[harmonic transition-state theory on r2SCAN+rVV10//rev-vdW-DF2] reaction cyclo[CH2CH2CHCHCH]* → CpH* + H* on Si-terminated C49-TiSi2(021) (axes a < c < b) (remark: the same calculation in rev-vdW-DF2 missed its lab check on barriers): log10 k_fwd (s⁻¹) at 200 °C = 3.3, log10 k_fwd (s⁻¹) at 300 °C = 5.1, log10 k_fwd (s⁻¹) at 400 °C = 6.3, log10(k_rev/s⁻¹) at 300 °C, per site at unit coverages = 4.3
[harmonic transition-state theory on r2SCAN+rVV10//rev-vdW-DF2] the reaction Mo(OH)* → MoO* + H* on Mo(321) (remark: the same calculation in rev-vdW-DF2 missed its lab check on barriers): log10 k_fwd (s⁻¹) at 200 °C = 3.9, log10 k_fwd (s⁻¹) at 300 °C = 5.5, log10 k_fwd (s⁻¹) at 400 °C = 6.7, log10(k_rev/s⁻¹) at 300 °C, per site at unit coverages = -6.2
[harmonic transition-state theory on r2SCAN+rVV10//rev-vdW-DF2] reaction Zn(C2H5)* + H* → Zn* + C2H6* on Ru(0001) precovered with 11.8 O per nm², in-plane cell area 1.02 nm² (remark: the same calculation in rev-vdW-DF2 missed its lab check on clean surfaces' barriers; the barrier may be too low, as DFT didn't follow the whole path; DFT didn't follow the whole path): log10 of the forward rate constant in site⁻¹ s⁻¹ at 200 °C and unit coverages = -2.5, log10 of the forward rate constant in site⁻¹ s⁻¹ at 300 °C and unit coverages = 0.2, log10 of the forward rate constant in site⁻¹ s⁻¹ at 400 °C and unit coverages = 2.0, log10(k_rev/s⁻¹) at 300 °C, per site at unit coverages = 3.4
[harmonic transition-state theory on r2SCAN+rVV10//rev-vdW-DF2] the reaction Rh(cyclo[C(CH2)CHCHCHCH])* → Rh* + cyclo[C(CH2)CHCHCHCH]* on Rh(111) (remark: the same calculation in rev-vdW-DF2 missed its lab check on barriers; the saddle has no imaginary mode on a rigid slab; the slab's lower magnetic state isn't used): log10 k_fwd (s⁻¹) at 200 °C = 8.6, log10 k_fwd (s⁻¹) at 300 °C = 9.3, log10 k_fwd (s⁻¹) at 400 °C = 9.9, log10(k_rev/s⁻¹) at 300 °C, per site at unit coverages = 9.5